C6H17Cl2N3O5Pt (P-1) was studied in r2SCAN+rVV10, where its average QTAIM charge of N equals -1.15 e, its average QTAIM charge of H equals 0.21 e, its average QTAIM charge of Pt equals 1.39 e, its average QTAIM charge of C equals 0.90 e, its average QTAIM charge of O equals -1.19 e and its average QTAIM charge of Cl equals -0.49 e.